Simulation summary

Compound & Symmetry & Case & Method & Heat of formation [eV/atom] & measured \\
\hline
Br6 Li2 Se1 & R$\bar{3}$, rhombohedral & - & r2SCAN+rVV10 & -0.9 & - \\
O6 Os2 Sr1 & Pmma, orthorhombic & - & r²SCAN & -1.6 & - \\
WIrGa & F-43m & - & r2SCAN+D4 & -0.2 & - \\
Ca1 S2 Tl2 & P$\bar{3}$m1, trigonal & - & r²SCAN & -1.2 & - \\
As2 Ni4 Zr1 & P4$_2$/mnm, tetragonal & - & r²SCAN & -0.6 & - \\
As1 Ge3 Rb1 S5 & C2, monoclinic & - & r2SCAN+rVV10 & -0.5 & - \\
Ba1 Hg2 O4 Sr1 & Pnnm, orthorhombic & - & r²SCAN & -1.8 & - \\
Al2 Co1 Fe1 & Fm$\bar{3}$m, cubic & no spin & r²SCAN & -0.3 & - \\
Cr3 Pt1 & Cmcm, orthorhombic & - & r²SCAN & -0.1 & - \\
Ba2 Cs1 Nb2 O8 S2 Ta1 & P4/mmm, tetragonal & - & GGA-PBE & -2.5 & - \\
Al1 K1 S2 & I$\bar{4}$m2, tetragonal & - & r2SCANh & -1.5 & - \\
S5 Sc1 Ti4 & C2, monoclinic & - & r²SCAN & -1.7 & - \\
zinc ferrite & P4$_1$22, tetragonal & - & r2SCAN+U & -1.7 & ZnFe2O4 (cubic, Fd-3m): formation enthalpy = -1179.1 kJ/mol, or -1.7458 eV/atom (298 K) \\
Ir5 La3 Si1 & C2/m, monoclinic & - & GGA-PBE & -0.8 & - \\
Mn1 Rb2 Se2 & Ibam, orthorhombic & - & GGA-PBE & -1.0 & - \\
thallium cobalt trichloride & Pnma, orthorhombic & - & r2SCAN+U & -1.1 & - \\
In1 Lu3 O6 & R$\bar{3}$, rhombohedral & - & r²SCAN & -3.3 & - \\
Al1 C3 Mn2 V2 & P6$_3$/mmc, hexagonal & - & GGA-PBEsol & -0.4 & - \\
Ca2 F8 Np1 & I4/mmm, tetragonal & - & r²SCAN & -4.1 & - \\
K2CoH7 & Pmm2 & no spin & r²SCAN & -0.2 & - \\
chromium tantalate & I4$_1$md, tetragonal & - & PBE+U & -2.9 & - \\
Ca2ZnMn3N4 & P3m1 & - & r2SCAN+rVV10 & -0.7 & - \\
Na2Co2O5 & Ccc2 & - & r²SCAN & -1.3 & - \\
Zr6AlSi & Pm-3 & - & r²SCAN & -0.3 & - \\
Mn1 Nb1 O4 & I$\bar{4}$m2, tetragonal & - & r²SCAN & -2.5 & - \\
F3 Hg2 Tl1 & P4/nmm, tetragonal & - & GGA-PBE & -1.4 & - \\
N2 S1 Ti2 & P$\bar{3}$m1, trigonal & - & r²SCAN & -1.6 & - \\
Cs3 Cu1 O4 & I$\bar{4}$2m, tetragonal & - & r²SCAN & -0.9 & - \\
Au2 La1 Lu1 O4 & C2/m, monoclinic & - & HSE & -2.2 & - \\
Gd1 H2 N1 O5 & P2$_1$, monoclinic & - & r2SCAN+rVV10 & -1.7 & - \\
Al6 Cr1 Ge1 H3 O14 & P1, triclinic & - & r2SCAN+U & -2.7 & - \\
CdSO3 & Pnma & - & r²SCAN & -1.4 & - \\